LuY5Cu6Ge6 [R3], no spin
functional: r2SCAN+rVV10
density: 7.15 g/cc
E_coh: 4.96 eV/atom
density of states at the Fermi level: 0.172 per eV per atom

Al2Ga2Zn2As4SeS [P3m1, trigonal]
functional: HSE06
V/N: 23 Å3/atom

GaRu8CrTi3Ge3 [Pm-3m, cubic]
functional: r²SCAN
modulus of rigidity: 132 GPa
elastic modulus: 335 GPa

Be2Zr2Te [P-6m2, hexagonal]
functional: r²SCAN
density: 6.10 g/cc
decomposition energy ΔE_d (compound minus competing phases): 13 meV atom⁻¹
E_coh: 4.81 eV/atom
density of states at the Fermi level: 0.73 per eV per atom

BiSbCl8 [P2, monoclinic]
functional: rev-vdW-DF2
calculated energy band gap: 1.3 eV

AlFeSc [Imma, orthorhombic]
functional: PBEsol
V/N: 15 Å3/atom

Rh2K3 [P4/nmm, tetragonal]
functional: r²SCAN
V/N: 43 Å3/atom

CoWO6C [Pc, monoclinic]
functional: r2SCAN+U+rVV10
largest local moment: 2.59 μ_B
μ_0M: 0.00 T
energy of the lowest non-ferromagnetic order relative to the ferromagnetic state: -5.5 meV per magnetic atom

GaAg3I6 [C2, monoclinic]
functional: derived from r2SCAN and from the RPA on the volume (on r2SCAN's orbitals)
RPA contraction: 5.2 %

MoMn2F7 [C2, monoclinic]
functional: r²SCAN
largest local moment: 4.21 μ_B
μ_0M: 0.00 T
energy of the lowest non-ferromagnetic order relative to the ferromagnetic state: -31 meV per magnetic atom

MoSbO5 [Pc, monoclinic]
functional: HSE06+D3
calculated direct band gap: 2.40 eV
density: 5.68 g/cc

NiMoN2 [Amm2]
functional: r²SCAN
density: 7.95 g/cc
decomposition energy ΔE_d (compound minus competing phases): 69 meV atom⁻¹
E_coh: 5.23 eV/atom
density of states at the Fermi level: 0.30 per eV per atom

Mo2LaO6 [C2/m, monoclinic]
functional: r2SCAN+U
largest local moment: 1.02 μ_B
μ_0M: 0.00 T
energy of the lowest non-ferromagnetic order relative to the ferromagnetic state: -21 meV per magnetic atom

BiNbO3 [P21]
functional: r2SCAN+rVV10
V/N: 16 Å3/atom

HfMoO5 [Pnma]
functional: r²SCAN
V/N: 19 Å3/atom

MoYb2N4 [I4/mmm, tetragonal]
functional: r²SCAN
V/N: 13 Å3/atom

Bi2Sb2Se3 [R-3m]
functional: r2SCAN+D4
B_0: 30 GPa

VNb2S4 [Pbcn, orthorhombic], transition: Néel
functional: HSE06 fit to orders
T_N^MF (HSE06, energy mapping): 624 K
Curie–Weiss temperature Θ_CW from a spin-model fit to HSE06 energies of magnetic orders: -601 K
magnon bandwidth W from a fit to HSE06 energies of magnetic configurations: 109 meV
spin-wave velocity v_sw from exchange constants fitted to magnetic orders in HSE06: 45.9 km/s

CuSiO [C2, monoclinic]
functional: r²SCAN
density: 4.30 g/cc
decomposition energy ΔE_d (compound minus competing phases): 87 meV atom⁻¹
E_coh: 5.26 eV/atom
density of states at the Fermi level: 0.14 per eV per atom

TiPdO4 [P2_1/c, monoclinic], nonmagnetic calculation
functional: r²SCAN
density: 5.72 g/cc
E_coh: 5.22 eV/atom

AlMnB4 [P6/mmm, hexagonal]
functional: r²SCAN
B_0: 183 GPa

TcClF3 [P2_1/c, monoclinic]
functional: r2SCAN+rVV10
density: 3.91 g/cc
decomposition energy ΔE_d (compound minus competing phases): 36 meV atom⁻¹
E_coh: 4.14 eV/atom

ZrGe7 [Pmma, orthorhombic]
functional: r²SCAN
V/N: 21 Å3/atom

RuCuZn2 [I4/mmm]
functional: r²SCAN
magnetic moment: 0.0 Bohr magnetons per atom

Mn2Sn3Si4 [I4/mmm], double counting: fixed, bands: pbesol, kelvin: 600
functional: PBEsol+DMFT at 600 K with a fixed double counting
DMFT magnetic-ion character of the band-edge states (lesser of the two edge values, 0 if there is no gap or a broad band defines it): 0.00 %

PbPdNd2 [P2_1/m, monoclinic]
functional: r²SCAN
density: 8.82 g/cc
decomposition energy ΔE_d (compound minus competing phases): 46 meV atom⁻¹
density of states at the Fermi level: 0.58 per eV per atom

Mn2FeCo [P4/mmm]
functional: r²SCAN
calculated energy band gap: 0.0 eV

GaAuSr2S4 [Pmm2, orthorhombic], nonmagnetic calculation
functional: r²SCAN
V/N: 26 Å3/atom

TcKO3 [Pm-3m, cubic]
functional: r²SCAN
V/N: 12 Å3/atom

AlGaCuPN4 [I-4, tetragonal]
functional: r²SCAN
modulus of rigidity: 112 GPa
elastic modulus: 286 GPa

Ta3Hf4 [P6/mmm, hexagonal], (10-11) facet
functional: r²SCAN
surface energy γ: 1.9 J m⁻²

W2SrO7 [P-1, triclinic], nonmagnetic calculation
functional: r²SCAN
calculated direct band gap: 2.62 eV